First-principles data

Task: estimate the HSE06 result for CaMg2Cu2 (space group I4/mmm, No. 139).
Answer: elastic stiffness constant C33 69.68 GPa, elastic stiffness constant C44 21.08 GPa, Poisson's ratio from the Hill-averaged bulk and shear moduli 0.347, isotropic aggregate VP 4.397 km s⁻¹, speed of sound (shear waves, polycrystal) 2.127 km s⁻¹ and Debye temperature derived from elastic moduli 257.1 K

Q: What does PBEsol give for Sc2P (space group P4/nmm, No. 129)?
A: The elastic stiffness constant C33 is 244.3 GPa, the elastic stiffness constant C44 is 69.43 GPa, the unscreened plasma energy averaged over polarisation directions is 3.160 eV, the ab-plane unscreened plasma frequency is 3.740 eV, the unscreened plasma frequency along c is 1.409 eV and the ρ0λ averaged over transport directions is 15.65 10⁻¹⁶ Ω m².

Task: estimate the LDA result for Al4AsSb3 (space group P3m1).
Answer: elastic stiffness constant C33 124.5 GPa, elastic stiffness constant C44 24.94 GPa, Poisson's ratio from the Hill-averaged bulk and shear moduli 0.278, estimated Vickers hardness (empirical correlation) 4.715 GPa, isotropic aggregate VP 4.895 km s⁻¹ and speed of sound (shear waves, polycrystal) 2.715 km s⁻¹

Task: estimate the PBEsol result for CdBi2HfO6 (space group R3, No. 146).
Answer: elastic stiffness constant C33 108.2 GPa, elastic stiffness constant C44 29.63 GPa, Poisson's ratio from the Hill-averaged bulk and shear moduli 0.374, isotropic aggregate VP 3.824 km s⁻¹, speed of sound (shear waves, polycrystal) 1.714 km s⁻¹ and Debye temperature derived from elastic moduli 236.2 K

Task: estimate the HISS result for WSi5C6 (space group P3m1).
Answer: elastic stiffness constant C33 585.1 GPa, elastic stiffness constant C44 141.3 GPa, Poisson's ratio from the Hill-averaged bulk and shear moduli 0.206, isotropic aggregate VP 9.758 km s⁻¹, speed of sound (shear waves, polycrystal) 5.935 km s⁻¹ and Debye temperature derived from elastic moduli 890.0 K

Q: What does HSE06 give for LaInSi2 (space group P-3m1)?
A: The elastic stiffness constant C33 is 103.8 GPa, the elastic stiffness constant C44 is 38.03 GPa, the Poisson's ratio from the Hill-averaged bulk and shear moduli is 0.276, the isotropic aggregate VP is 4.659 km s⁻¹, the speed of sound (shear waves, polycrystal) is 2.591 km s⁻¹ and the Debye temperature derived from elastic moduli is 299.6 K.

Task: estimate the PBEsol result for ordered Hf1.5Ti0.5Rh (space group P4mm, No. 99).
Answer: elastic stiffness constant C33 214.0 GPa, elastic stiffness constant C44 84.25 GPa, Poisson's ratio from the Hill-averaged bulk and shear moduli 0.319, isotropic aggregate VP 4.480 km s⁻¹, speed of sound (shear waves, polycrystal) 2.312 km s⁻¹ and Debye temperature derived from elastic moduli 297.7 K

Q: What does PBEsol give for CsInO2 (space group R-3m, No. 166)?
A: The elastic stiffness constant C33 is 168.0 GPa, the elastic stiffness constant C44 is 31.76 GPa, the Poisson's ratio from the Hill-averaged bulk and shear moduli is 0.294, the isotropic aggregate VP is 4.684 km s⁻¹, the speed of sound (shear waves, polycrystal) is 2.528 km s⁻¹ and the Debye temperature derived from elastic moduli is 328.4 K.

Q: What does PBEsol give for ZrIr2Ga (space group P4/mmm, No. 123)?
A: The elastic stiffness constant C33 is 358.3 GPa, the elastic stiffness constant C44 is 66.36 GPa, the unscreened plasma energy averaged over polarisation directions is 4.771 eV, the ab-plane unscreened plasma frequency is 3.093 eV, the unscreened plasma frequency along c is 7.011 eV and the ρ0λ averaged over transport directions is 13.91 10⁻¹⁶ Ω m².

Task: estimate the PBEsol result for WTiGeSi3 (space group P4/mmm, No. 123).
Answer: elastic stiffness constant C33 356.5 GPa, elastic stiffness constant C44 186.1 GPa, Poisson's ratio from the Hill-averaged bulk and shear moduli 0.189, isotropic aggregate VP 6.863 km s⁻¹, speed of sound (shear waves, polycrystal) 4.252 km s⁻¹ and Debye temperature derived from elastic moduli 579.4 K

Task: estimate the PBEsol result for Zr2Au3Ag (space group P4mm, No. 99).
Answer: elastic stiffness constant C33 271.5 GPa, elastic stiffness constant C44 64.39 GPa, unscreened plasma energy averaged over polarisation directions 2.025 eV, ab-plane unscreened plasma frequency 2.174 eV, unscreened plasma frequency along c 1.688 eV and ρ0λ averaged over transport directions 33.73 10⁻¹⁶ Ω m²

Q: What does PBEsol give for KMgN3O6 (space group R3, No. 146)?
A: The elastic stiffness constant C33 is 57.41 GPa, the elastic stiffness constant C44 is 20.48 GPa, the Poisson's ratio from the Hill-averaged bulk and shear moduli is 0.311, the isotropic aggregate VP is 4.689 km s⁻¹, the speed of sound (shear waves, polycrystal) is 2.453 km s⁻¹ and the Debye temperature derived from elastic moduli is 355.9 K.

Task: estimate the PBEsol result for Ca3CuSn2 (space group P4/mmm, No. 123).
Answer: elastic stiffness constant C33 79.33 GPa, elastic stiffness constant C44 31.97 GPa, unscreened plasma energy averaged over polarisation directions 5.317 eV, ab-plane unscreened plasma frequency 6.079 eV, unscreened plasma frequency along c 3.303 eV and ρ0λ averaged over transport directions 14.48 10⁻¹⁶ Ω m²

Q: What does PBEsol give for HfSc2Ru3 (space group P4/mmm, No. 123)?
A: The elastic stiffness constant C33 is 306.4 GPa, the elastic stiffness constant C44 is 61.40 GPa, the unscreened plasma energy averaged over polarisation directions is 6.509 eV, the ab-plane unscreened plasma frequency is 6.587 eV, the unscreened plasma frequency along c is 6.349 eV and the ρ0λ averaged over transport directions is 8.289 10⁻¹⁶ Ω m².

Q: What does PBEsol give for TiRuAl5 (space group P4/mmm)?
A: The elastic stiffness constant C33 is 212.4 GPa, the elastic stiffness constant C44 is 76.18 GPa, the Poisson's ratio from the Hill-averaged bulk and shear moduli is 0.259, the isotropic aggregate VP is 7.095 km s⁻¹, the speed of sound (shear waves, polycrystal) is 4.045 km s⁻¹ and the Debye temperature derived from elastic moduli is 532.2 K.

Task: estimate the HSE06 result for SrPdAg4 (space group P-6m2, No. 187).
Answer: elastic stiffness constant C33 138.7 GPa, elastic stiffness constant C44 28.87 GPa, Poisson's ratio from the Hill-averaged bulk and shear moduli 0.304, isotropic aggregate VP 3.701 km s⁻¹, speed of sound (shear waves, polycrystal) 1.965 km s⁻¹ and Debye temperature derived from elastic moduli 235.5 K

Task: estimate the PBEsol result for LiBa2NTe (space group P4/mmm, No. 123).
Answer: elastic stiffness constant C33 65.43 GPa, elastic stiffness constant C44 30.90 GPa, Poisson's ratio from the Hill-averaged bulk and shear moduli 0.236, isotropic aggregate VP 3.930 km s⁻¹, speed of sound (shear waves, polycrystal) 2.311 km s⁻¹ and Debye temperature derived from elastic moduli 255.3 K

Q: What does HSE06 give for MgSc2CAs (space group P4/mmm, No. 123)?
A: The elastic stiffness constant C33 is 211.6 GPa, the elastic stiffness constant C44 is 71.47 GPa, the Poisson's ratio from the Hill-averaged bulk and shear moduli is 0.193, the isotropic aggregate VP is 7.283 km s⁻¹, the speed of sound (shear waves, polycrystal) is 4.493 km s⁻¹ and the Debye temperature derived from elastic moduli is 576.5 K.

Q: What does PBEsol give for TiV3In2C2 (space group P3m1, No. 156)?
A: The elastic stiffness constant C33 is 283.4 GPa, the elastic stiffness constant C44 is 111.5 GPa, the Poisson's ratio from the Hill-averaged bulk and shear moduli is 0.232, the isotropic aggregate VP is 6.526 km s⁻¹, the speed of sound (shear waves, polycrystal) is 3.854 km s⁻¹ and the Debye temperature derived from elastic moduli is 536.2 K.

Q: What does PBEsol give for MgLaPdSi2 (space group I-4m2, No. 119)?
A: The elastic stiffness constant C33 is 180.5 GPa, the elastic stiffness constant C44 is 81.26 GPa, the unscreened plasma energy averaged over polarisation directions is 3.790 eV, the ab-plane unscreened plasma frequency is 3.992 eV, the unscreened plasma frequency along c is 3.351 eV and the ρ0λ averaged over transport directions is 22.18 10⁻¹⁶ Ω m².

Task: estimate the PBEsol result for Li2Ag2TiS4 (space group I-42m).
Answer: elastic stiffness constant C33 32.03 GPa, elastic stiffness constant C44 12.48 GPa, Poisson's ratio from the Hill-averaged bulk and shear moduli 0.285, isotropic aggregate VP 3.910 km s⁻¹, speed of sound (shear waves, polycrystal) 2.145 km s⁻¹ and Debye temperature derived from elastic moduli 261.3 K

Task: estimate the PBEsol result for Sr3Al2MoO9 (space group P-3m1, No. 164).
Answer: elastic stiffness constant C33 340.3 GPa, elastic stiffness constant C44 95.57 GPa, Poisson's ratio from the Hill-averaged bulk and shear moduli 0.242, isotropic aggregate VP 7.542 km s⁻¹, speed of sound (shear waves, polycrystal) 4.400 km s⁻¹ and Debye temperature derived from elastic moduli 648.9 K

Q: What does PBEsol give for ZrGaAl (space group P4/nmm, No. 129)?
A: The elastic stiffness constant C33 is 232.6 GPa, the elastic stiffness constant C44 is 39.66 GPa, the unscreened plasma energy averaged over polarisation directions is 3.673 eV, the ab-plane unscreened plasma frequency is 3.486 eV, the unscreened plasma frequency along c is 4.021 eV and the ρ0λ averaged over transport directions is 17.36 10⁻¹⁶ Ω m².

Task: estimate the PBEsol result for Zr4GaZnC2 (space group P-6m2).
Answer: elastic stiffness constant C33 199.1 GPa, elastic stiffness constant C44 10.53 GPa and Poisson's ratio from the Hill-averaged bulk and shear moduli 0.367

Q: What does HSE06 give for Zr4Si2CN (space group P-3m1, No. 164)?
A: The elastic stiffness constant C33 is 311.4 GPa, the elastic stiffness constant C44 is 137.2 GPa, the Poisson's ratio from the Hill-averaged bulk and shear moduli is 0.250, the isotropic aggregate VP is 7.227 km s⁻¹, the speed of sound (shear waves, polycrystal) is 4.174 km s⁻¹ and the Debye temperature derived from elastic moduli is 552.1 K.

Q: What does HSE06 give for WCo2Ni (space group P4/mmm, No. 123)?
A: The elastic stiffness constant C33 is 452.7 GPa, the elastic stiffness constant C44 is 185.0 GPa, the Poisson's ratio from the Hill-averaged bulk and shear moduli is 0.289, the isotropic aggregate VP is 6.128 km s⁻¹, the speed of sound (shear waves, polycrystal) is 3.341 km s⁻¹ and the Debye temperature derived from elastic moduli is 495.7 K.

Task: estimate the PBEsol result for BaIrZn3 (space group I4mm, No. 107).
Answer: elastic stiffness constant C33 75.88 GPa, elastic stiffness constant C44 23.06 GPa, unscreened plasma energy averaged over polarisation directions 3.660 eV, ab-plane unscreened plasma frequency 3.908 eV, unscreened plasma frequency along c 3.103 eV and ρ0λ averaged over transport directions 17.65 10⁻¹⁶ Ω m²

Q: What does PBEsol give for YRu2B2 (space group I4/mmm, No. 139)?
A: The elastic stiffness constant C33 is 178.3 GPa, the elastic stiffness constant C44 is 27.29 GPa, the Poisson's ratio from the Hill-averaged bulk and shear moduli is 0.225, the isotropic aggregate VP is 4.465 km s⁻¹, the speed of sound (shear waves, polycrystal) is 2.661 km s⁻¹ and the Debye temperature derived from elastic moduli is 361.4 K.

Q: What does PBEsol give for Ti3TaIn2 (space group P4/mmm)?
A: The elastic stiffness constant C33 is 150.1 GPa, the elastic stiffness constant C44 is 91.70 GPa, the Poisson's ratio from the Hill-averaged bulk and shear moduli is 0.302, the isotropic aggregate VP is 4.753 km s⁻¹, the speed of sound (shear waves, polycrystal) is 2.533 km s⁻¹ and the Debye temperature derived from elastic moduli is 321.2 K.

Q: What does HSE06 give for Sc2TiZnC (space group P4/mmm, No. 123)?
A: The elastic stiffness constant C33 is 268.6 GPa, the elastic stiffness constant C44 is 98.44 GPa, the Poisson's ratio from the Hill-averaged bulk and shear moduli is 0.180, the isotropic aggregate VP is 7.596 km s⁻¹, the speed of sound (shear waves, polycrystal) is 4.747 km s⁻¹ and the Debye temperature derived from elastic moduli is 608.8 K.

Task: estimate the PBEsol result for CaGeC (space group P4/nmm, No. 129).
Answer: elastic stiffness constant C33 177.6 GPa, elastic stiffness constant C44 31.93 GPa, unscreened plasma energy averaged over polarisation directions 2.892 eV, ab-plane unscreened plasma frequency 2.871 eV, unscreened plasma frequency along c 2.933 eV and ρ0λ averaged over transport directions 26.68 10⁻¹⁶ Ω m²

Task: estimate the PBEsol result for Ba2Zn2As2O (space group I4/mmm, No. 139).
Answer: elastic stiffness constant C33 51.72 GPa, elastic stiffness constant C44 15.34 GPa, Poisson's ratio from the Hill-averaged bulk and shear moduli 0.260, isotropic aggregate VP 3.437 km s⁻¹, speed of sound (shear waves, polycrystal) 1.958 km s⁻¹ and Debye temperature derived from elastic moduli 229.0 K